DFT results

[r2SCAN+rVV10] SiMe3(NMe2) adsorbed on Si(100)-(2×1), with one Br on each dimer atom, molecularly adsorbed at 0.85 per nm²: slab deformation energy = 0.00 eV, ΔE_def of the adsorbate = 0.00 eV, interaction energy of the deformed adsorbate and surface = -0.54 eV, Ec^nl contribution to E_ads = -0.35 eV
[r2SCAN+rVV10] SiH3(NMe2) adsorbed on AlN(10-10), with one F on each top Al and one H on each top N, molecularly adsorbed at 1.08 per nm²: slab deformation energy = 0.01 eV, ΔE_def of the adsorbate = 0.03 eV, interaction energy of the deformed adsorbate and surface = -0.57 eV, Ec^nl contribution to E_ads = -0.29 eV